First-principles data

| formula | space group | functional | volume [Å³/atom] |
|---|---|---|---|
| Cu2CdGeS2Te2 | Fmm2 | r2SCAN | 24 |